Computed values

compound, symmetry, case, method, remark, result
amorphous indium-gallium oxide (1:2 In:Ga), -, "O atom (bonded to 3 Ga; 2.79 Å from the defect) at an O vacancy holding one H (charge -1; as H on metal; the missing O was bonded to 1 In and 3 Ga; nearest metals Ga at 1.4 Å, Ga at 2.0 Å, Ga at 2.3 Å, In at 3.1 Å and Ga at 3.3 Å)", HSE06 on r2SCAN geometries, "such values missed their lab check; a learned potential made the glass; metals trap two of the electrons, and in HSE06 such forms are almost never as stable as charge +1", ¹⁷O quadrupolar coupling constant C_Q -5.12 MHz
rutile MgF2, -, Br_F defect, r²SCAN, -, nearest-neighbor Br-F distance (charge state +4) 1.83 Å; off-centre displacement of the Br atom at charge +4 1.38 Å; nearest-neighbor Br-F distance (charge state +3) 1.84 Å; off-centre displacement of the Br atom at charge +3 2.09 Å; nearest-neighbor Br-F distance (charge state +2) 1.88 Å; off-centre displacement of the Br atom at charge +2 2.08 Å
N_O + H near the interface of amorphous SiO2 on amorphous InGaZnO4, -, "a-InGaZnO4 side of interface 2, d = 1.1 Å", HSE06, one site in one model; a metastable level; the glass itself may hold the carrier; the passivant doesn't stay bonded at the defect; includes a wider rearrangement of the stack; an unsure charge correction; this method missed its lab check, +2/+1 CTL referenced to the VBM of amorphous InGaZnO4 0.90 eV
bare W(100), -, "one impact of a neutral 8 eV He atom, incident along the normal, on a line that passes 1.29 Å from W at the top and 1.64 Å from W at the top, slab at 0 K", r2SCAN molecular dynamics, "one trajectory, not a mean", final kinetic energy E_k of the atoms left behind after a 117 fs simulation 0.19 eV; final potential energy gain after 117 fs 0.48 eV; heat carried away to the surrounding material via damping during the entire 117 fs simulation 0.06 eV
"threefold-coordinated Si atom bonded to two Si and one O, close to the HfSiO4/Si(001) interface", -, "0.7 Å into the Si from interface 1, the upper (001) face of Si against HfSiO4, total charge 0, reaction: Si• + HF → Si-F + H", r2SCAN+rVV10, "one path at one site in one model; the released atom ends up bonded, not free; not checked against measurements", "IS energy referenced to the separated reactants, neutral dangling bond and gas-phase HF -0.49 eV; relative energy of the transition state (zero: separated neutral dangling bond and HF gas molecule) 0.48 eV; ΔE_FS vs. DB⁰ + HF(g) -1.34 eV"
RuAl, #221, "potassium diffusion via vacancies, occupying the Al lattice site, associated with a missing Al atom", optB86b-vdW on r2SCAN geometries, the same calculation in r2SCAN missed its lab check; a structure wasn't relaxed in its final electronic state; a lower path may be missing; the vacancy wasn't relaxed in its final electronic state, extrinsic diffusion activation energy (fixed vacancy concentration) 1.79 eV
α-cristobalite SiO2(101) with 4.9 F per nm², -, "etch step (*O)SiF3 + ClF3(g) → *OClF2 + SiF4(g) (ClF3 breaking the last Si-O back bond; once the site has reacted with 2 HF), 1.63 nm² cell", RPBE//r2SCAN+rVV10, not checked against measurements, "energy change on adsorption of the intact reactant (negative if bound) 0.16 eV; energy of reaction for the most favourable site examined, with reactants and products at infinite separation -0.57 eV"
"NH2/NH-terminated a-Si3N4 (4.3 NH2 nm⁻², 4.3 NH nm⁻²)", -, "etch step (*N)3Si(NH2) + HCl(g) → (*N)3SiCl + NH3(g) (HCl replacing NH2), scission of the 1.72 Å bond at the Si with starting Si-N bonds of 1.72, 1.75, 1.77 and 1.77 Å, in-plane cell area 1.16 nm²", HSE06-D3(BJ)//r2SCAN+rVV10 with a CCSD(T) cluster correction, "not checked against measurements; a proton is already shared or passed in the adsorbed state; one patch of a glass that a learned potential made; one site of one small amorphous model; the surface is metastable, as it has a lower form", energy change on adsorption of the intact reactant (negative if bound) -1.21 eV